Simulation summary

Q: What does HSE06 on r2SCAN geometries give for an O atom (bonded to 2 In and 1 Ga; to 3 In and 1 Ga without the defect; 2.10 Å from the defect) at an O vacancy (charge 0; the missing O was bonded to 2 In, 1 Ga and 1 Zn; nearest metals Ga at 1.3 Å, In at 2.0 Å, In at 2.4 Å, Zn at 2.5 Å and In at 3.5 Å) in amorphous In-Ga-Zn oxide (In:Ga:Zn = 4:1:1) (remark: such values missed their lab check; a learned potential made the glass)?
A: The ¹⁷O quadrupolar coupling constant C_Q is 5.30 MHz.

Q: What does r2SCAN give for an O atom (bonded to 4 Zn; 3.45 Å from the defect) at interstitial H (charge -1; as a hydroxyl; nearest metals Zn at 2.3 Å, In at 2.6 Å, In at 2.8 Å, Zn at 2.9 Å and In at 2.9 Å) in In-Ga-Zn oxide (amorphous, 5:1:6 metal atomic ratio) (remark: such values missed their lab check; a learned potential made the glass; it may ionize in a larger cell; metals trap two of the electrons, and in HSE06 such forms are almost never as stable as charge +1)?
A: The ¹⁷O quadrupolar coupling constant C_Q is 3.01 MHz and the η (EFG) is 0.82.

Q: What does r2SCAN give for an O atom (bonded to 3 In and 1 Zn; 2.90 Å from the defect) at an O vacancy (charge 0; the missing O was bonded to 2 In and 2 Zn; nearest metals In at 1.8 Å, Zn at 2.0 Å, Zn at 2.1 Å, In at 2.4 Å and Zn at 3.2 Å) in In-Ga-Zn oxide (amorphous, 3:1:1 metal atomic ratio) (remark: such values missed their lab check; a learned potential made the glass)?
A: The ¹⁷O quadrupolar coupling constant C_Q is 2.03 MHz and the η (EFG) is 0.70.

Task: estimate the HSE06 on r2SCAN geometries result for an O atom (bonded to 1 In and 2 Ga; 2.79 Å from the defect) at interstitial H (charge -1; as a hydroxyl; nearest metals Ga at 2.5 Å, In at 2.6 Å, Ga at 2.7 Å, In at 2.7 Å and In at 3.5 Å) in amorphous In-Ga mixed oxide with a molar In-to-Ga ratio of 1:2 (remark: such values missed their lab check; a learned potential made the glass; metals trap two of the electrons, and in HSE06 such forms are almost never as stable as charge +1; includes a lasting rearrangement of the glass).
Answer: ¹⁷O quadrupolar coupling constant C_Q 5.64 MHz

Task: estimate the r2SCAN with semicore states result for an O atom (bonded to 2 In and 1 Ga at 1.84 to 2.17 Å) in non-crystalline InGaZnO4 formed by cooling at 270 kelvin per picosecond (undefected host, quenched structure no. 6) (remark: such values missed their lab check; a learned potential made the glass).
Answer: ¹⁷O quadrupolar coupling constant C_Q 4.81 MHz

Task: estimate the LAK on r2SCAN geometries result for an O atom (bonded to 3 Ga; 2.43 Å from the defect) at an O vacancy (charge +2; the missing O was bonded to 4 Ga; nearest metals Ga at 1.9 Å, Ga at 2.1 Å, Ga at 2.4 Å, Ga at 2.6 Å and Ga at 3.1 Å) in amorphous form of Ga2O3 (remark: such values missed their lab check; a learned potential made the glass).
Answer: ¹⁷O quadrupolar coupling constant C_Q 5.99 MHz

Task: estimate the HSE06 on r2SCAN geometries result for an O atom (bonded to 3 In; to 4 In without the defect; 2.36 Å from the defect) at an O vacancy holding two H (charge +2; as one H on metal and a hydroxyl; the missing O was bonded to 2 In and 1 Zn; nearest metals In at 1.9 Å, Zn at 2.3 Å, In at 2.6 Å, Ga at 2.9 Å and Ga at 3.3 Å) in In-Ga-Zn oxide (amorphous, 3:2:1 metal atomic ratio) (remark: such values missed their lab check; a learned potential made the glass).
Answer: ¹⁷O quadrupolar coupling constant C_Q 4.69 MHz

Q: What does LAK on r2SCAN geometries give for an O atom (bonded to 4 In at 2.10 to 2.38 Å) in amorphous form of In2O3 (undefected host, quenched structure no. 2) (remark: such values missed their lab check; a learned potential made the glass; the sign means little, as η is near 1)?
A: The ¹⁷O quadrupolar coupling constant C_Q is -2.15 MHz.

Q: What does r2SCAN give for an O atom (bonded to 3 Ga; to 1 In and 3 Ga without the defect; 3.47 Å from the defect) at interstitial H (charge +1; as a hydroxyl; nearest metals Ga at 2.3 Å, Ga at 2.4 Å, Ga at 2.5 Å, Ga at 2.8 Å and Ga at 3.4 Å) in amorphous In-Ga oxide (In:Ga = 1:5) (remark: such values missed their lab check; a learned potential made the glass; includes a lasting rearrangement of the glass; the sign means little, as η is near 1)?
A: The ¹⁷O quadrupolar coupling constant C_Q is 2.13 MHz and the η (EFG) is 1.

Task: estimate the HSE06 on r2SCAN geometries result for an O atom (bonded to 2 In and 2 Zn; 2.80 Å from the defect) at an O vacancy (charge +2; the missing O was bonded to 2 In, 1 Ga and 1 Zn; nearest metals Ga at 2.0 Å, In at 2.1 Å, In at 2.5 Å, Zn at 2.6 Å and Zn at 3.2 Å) in In-Ga-Zn oxide (amorphous, 4:2:3 metal atomic ratio) (remark: such values missed their lab check; a learned potential made the glass).
Answer: ¹⁷O quadrupolar coupling constant C_Q 3.35 MHz

Task: estimate the r2SCAN with semicore states result for an O atom (bonded to 2 Ga and 1 Zn at 1.86 to 1.96 Å) in amorphous In-Ga-Zn oxide (In:Ga:Zn = 1:4:1) (defect-free, quenched sample 1) (remark: such values missed their lab check; a learned potential made the glass).
Answer: ¹⁷O quadrupolar coupling constant C_Q 6.19 MHz

Task: estimate the HSE06 on r2SCAN geometries result for an O atom (bonded to 1 Ga and 2 Zn; 3.85 Å from the defect) at an O vacancy holding one H (charge -1; as H on metal; the missing O was bonded to 4 Zn; nearest metals Zn at 1.7 Å, Zn at 2.1 Å, Zn at 2.2 Å, Zn at 2.7 Å and Ga at 3.1 Å) in amorphous Ga-Zn oxide (Ga:Zn = 1:5) (remark: such values missed their lab check; a learned potential made the glass; it may ionize in a larger cell; metals trap two of the electrons, and in HSE06 such forms are almost never as stable as charge +1).
Answer: ¹⁷O quadrupolar coupling constant C_Q 4.55 MHz

Q: What does HSE06 on r2SCAN geometries give for an O atom (bonded to 3 In and 1 Zn; to 2 In and 1 Zn without the defect; 2.65 Å from the defect) at an O vacancy (charge +2; the missing O was bonded to 2 In and 2 Zn; nearest metals In at 2.2 Å, Zn at 2.3 Å, Zn at 2.4 Å, In at 2.6 Å and Zn at 3.4 Å) in amorphous In-Zn mixed oxide with a molar In-to-Zn ratio of 1:2 (remark: such values missed their lab check; a learned potential made the glass; includes a lasting rearrangement of the glass)?
A: The ¹⁷O quadrupolar coupling constant C_Q is -2.38 MHz.

Task: estimate the HSE06 on r2SCAN geometries result for an O atom (bonded to 2 Ga and 2 Zn; 2.92 Å from the defect) at an O vacancy holding two H (charge +2; as one H on metal and a hydroxyl; the missing O was bonded to 1 In, 1 Ga and 2 Zn; nearest metals Ga at 1.7 Å, Zn at 2.1 Å, Zn at 2.3 Å, In at 2.8 Å and Ga at 3.5 Å) in amorphous In-Ga-Zn oxide (In:Ga:Zn = 1:3:2) (remark: such values missed their lab check; a learned potential made the glass).
Answer: ¹⁷O quadrupolar coupling constant C_Q 3.05 MHz

Task: estimate the LAK on r2SCAN geometries result for an O atom (bonded to 2 In and 2 Zn; 3.07 Å from the defect) at interstitial H (charge -1; as H on metal; nearest metals Zn at 1.6 Å, In at 2.1 Å, In at 2.3 Å, Zn at 2.6 Å and Zn at 3.1 Å) in amorphous In-Zn mixed oxide with a molar In-to-Zn ratio of 1:1 (remark: such values missed their lab check; a learned potential made the glass; usually not the lowest form at this charge; includes a lasting rearrangement of the glass).
Answer: ¹⁷O quadrupolar coupling constant C_Q 4.12 MHz

Q: What does LAK on r2SCAN geometries give for an O atom (bonded to 3 In and 1 Ga; 3.57 Å from the defect) at an O vacancy holding one H (charge -1; as H on metal; the missing O was bonded to 1 In and 2 Ga; nearest metals Ga at 1.9 Å, Ga at 2.0 Å, In at 2.2 Å, In at 3.1 Å and Ga at 3.2 Å) in amorphous In-Ga mixed oxide with a molar In-to-Ga ratio of 1:1 (remark: such values missed their lab check; a learned potential made the glass; it may ionize in a larger cell; metals trap two of the electrons, and in HSE06 such forms are almost never as stable as charge +1)?
A: The ¹⁷O quadrupolar coupling constant C_Q is 2.43 MHz.

Q: What does HSE06 on r2SCAN geometries give for an O atom (bonded to 3 In and 1 Ga; 2.75 Å from the defect) at an O vacancy (charge 0; the missing O was bonded to 3 In and 1 Zn; nearest metals Zn at 1.8 Å, In at 1.9 Å, In at 2.1 Å, In at 2.2 Å and In at 3.6 Å) in In-Ga-Zn oxide (amorphous, 2:1:1 metal atomic ratio) (remark: such values missed their lab check; a learned potential made the glass; includes a lasting rearrangement of the glass)?
A: The ¹⁷O quadrupolar coupling constant C_Q is -2.90 MHz.

Task: estimate the LAK on r2SCAN geometries result for an O atom (bonded to 3 In and 1 Zn; 2.65 Å from the defect) at an O vacancy holding one H (charge +1; as H on metal; the missing O was bonded to 4 In; nearest metals In at 2.2 Å, In at 2.3 Å, In at 2.5 Å, In at 2.7 Å and Zn at 2.9 Å) in amorphous In-Zn mixed oxide with a molar In-to-Zn ratio of 5:1 (remark: such values missed their lab check; a learned potential made the glass).
Answer: ¹⁷O quadrupolar coupling constant C_Q -1.75 MHz

Task: estimate the LAK on r2SCAN geometries result for an O atom (bonded to 1 Ga and 3 Zn; 2.73 Å from the defect) at interstitial H (charge +1; as a hydroxyl; nearest metals Ga at 2.4 Å, Zn at 2.4 Å, Zn at 2.4 Å, Zn at 2.7 Å and Zn at 2.9 Å) in amorphous Ga-Zn mixed oxide with a molar Ga-to-Zn ratio of 1:2 (remark: such values missed their lab check; a learned potential made the glass; includes a lasting rearrangement of the glass).
Answer: ¹⁷O quadrupolar coupling constant C_Q 3.39 MHz

Q: What does r2SCAN give for an O atom (bonded to 1 Ga and 3 Zn at 1.86 to 2.27 Å) in In-Ga-Zn oxide (amorphous, 1:3:6 metal atomic ratio) (undefected host, quenched structure no. 2) (remark: such values missed their lab check; a learned potential made the glass)?
A: The ¹⁷O quadrupolar coupling constant C_Q is 2.44 MHz and the η (EFG) is 0.43.

Task: estimate the HSE06 on r2SCAN geometries result for an O atom (bonded to 3 In; 3.95 Å from the defect) at an O vacancy (charge +2; the missing O was bonded to 1 In and 2 Ga; nearest metals In at 2.2 Å, Ga at 2.2 Å, Ga at 2.3 Å, In at 3.4 Å and Zn at 3.4 Å) in In-Ga-Zn oxide (amorphous, 2:3:1 metal atomic ratio) (remark: such values missed their lab check; a learned potential made the glass).
Answer: ¹⁷O quadrupolar coupling constant C_Q 5.69 MHz

Q: What does r2SCAN with semicore states give for an O atom (bonded to 4 Zn at 1.93 to 2.04 Å) in In-Ga-Zn oxide (amorphous, 1:1:2 metal atomic ratio) (undefected host, quenched structure no. 5) (remark: such values missed their lab check; a learned potential made the glass)?
A: The ¹⁷O quadrupolar coupling constant C_Q is 1.58 MHz.

Task: estimate the LAK on r2SCAN geometries result for an O atom (bonded to 1 In and 2 Zn; 3.38 Å from the defect) at interstitial H (charge -1; as a hydroxyl; nearest metals Zn at 2.5 Å, Zn at 2.5 Å, Zn at 2.5 Å, Ga at 3.2 Å and Ga at 3.2 Å) in In-Ga-Zn oxide (amorphous, 1:2:1 metal atomic ratio) (remark: such values missed their lab check; a learned potential made the glass; metals trap two of the electrons, and in HSE06 such forms are almost never as stable as charge +1; includes a lasting rearrangement of the glass).
Answer: ¹⁷O quadrupolar coupling constant C_Q 4.73 MHz

Q: What does LAK on r2SCAN geometries give for an O atom (bonded to 3 Ga and 1 Zn; to 3 Ga without the defect; 3.72 Å from the defect) at an O vacancy (charge +2; the missing O was bonded to 3 Ga; nearest metals Ga at 2.3 Å, Ga at 2.3 Å, Ga at 2.6 Å, Ga at 2.8 Å and Ga at 3.5 Å) in amorphous Ga-Zn mixed oxide with a molar Ga-to-Zn ratio of 5:1 (remark: such values missed their lab check; a learned potential made the glass)?
A: The ¹⁷O quadrupolar coupling constant C_Q is -3.04 MHz.